Computed values

[r2SCAN+D3(BJ)] monoclinic HfZr2PtS8 (P2/m, #10): average distance from the S site to its 3 nearest neighbors = 2.519 Å